Computed values

* orthorhombic La2Rh2Au [No. 65], (110) facet, t_film = 11.4 Å: r2SCAN+SOC density of states N(E) averaged over approximately EF ± 0.2 eV 0.546 states/eV per atom